{"compound": "orthorhombic Mg2Ag3In", "space_group": "Cmmm", "method": "DFT (r2SCAN)", "reflectivity at 450 nm [%]": 77, "reflectivity at 550 nm [%]": 71, "reflectivity at 633 nm [%]": 67, "reflectivity at 650 nm [%]": 67}
{"compound": "tetragonal SmRh2Si2", "space_group": "I4/mmm", "method": "DFT (r2SCAN)", "reflectivity at 450 nm [%]": 37, "reflectivity at 550 nm [%]": 53, "reflectivity at 633 nm [%]": 55, "reflectivity at 650 nm [%]": 56}
{"compound": "cubic TaMnFeGa", "space_group": "F-43m", "method": "DFT (r2SCAN)", "reflectivity at 450 nm [%]": 50, "reflectivity at 550 nm [%]": 48, "reflectivity at 633 nm [%]": 48, "reflectivity at 650 nm [%]": 48}
{"compound": "hexagonal Ti4AlSnC2", "space_group": "P-6m2", "method": "DFT (r2SCAN)", "reflectivity at 450 nm [%]": 43, "reflectivity at 550 nm [%]": 47, "reflectivity at 633 nm [%]": 49, "reflectivity at 650 nm [%]": 49}